Task: estimate the HSE06 result for the tungsten hafnium sulfide WHfS₄ [C2/m] (remark: doubtful: it includes the strain energy of another functional's geometry).
Answer: enthalpy of formation -1.01 eV/atom

Task: estimate the rVV10 result for a sheet of CrSeI [Pmmn] (1 layer).
Answer: enthalpy of formation -0.53 eV/atom

Q: What does SevenNet-0 (machine-learned potential) give for Ag₂Ge₄As₃P₃ [P1]?
A: The enthalpy of formation is -0.01 eV/atom.

Task: estimate the vdW-DF2 result for CuFeCoSn₂ intermetallic [Pmma].
Answer: enthalpy of formation 0.16 eV/atom

Task: estimate the HSE06 result for ZrV₄Ru₅ intermetallic [P4/mmm] (remark: doubtful: it includes the strain energy of another functional's geometry).
Answer: enthalpy of formation -0.45 eV/atom

Task: estimate the PET-MAD-S 1.6 (machine-learned potential) result for SrPdGa₂ intermetallic [R3̄m].
Answer: enthalpy of formation -0.65 eV/atom

Task: estimate the SCAN result for Cs₂KRbTe₄Se₂ [Cm] (remark: doubtful: it includes the strain energy of another functional's geometry).
Answer: enthalpy of formation -0.84 eV/atom

Q: What does PBEsol give for TiWCo₅RuAl₄ [Pmmm]?
A: The enthalpy of formation is -0.46 eV/atom.